Calculated properties

ZnCd5S6 (space group P31m) | DFT (PBE) (remark: doubtful) | static permittivity: 10
Co2Cu2AsSb (space group P4mm, #99) | DFT (PBE) | lattice constant a: 3.863 Å | lattice constant c: 5.856 Å